First-principles data

Si(100)-(2×1), with one OH and one H on each dimer, and every OH on the same side of the row, F atom (bonded to Si of the surface) of reacted hexafluorobutadiene (split into C4F5 (on Si) and F (on Si)), coverage 0.85 per nm²; r²SCAN+rVV10 (remark: other products may be lower); bond length F-Si (to the surface) 1.61 Å; height above the adsorbate-free surface's top heavy atom -0.6 Å
alpha-quartz SiO2 (P3221), F on O's site next to a vacancy of Si, charge -2, C1 symmetry; PBEsol at r²SCAN's lattice; bond length F-Si (at the defect) 1.575 Å